Simulation summary

1. GaRhV6 [No. 200], neutral vacant Rh site (Va(Rh)), supercell size: 32 atoms, reference: pure elements: DFT (r2SCAN) formation energy 4.76 eV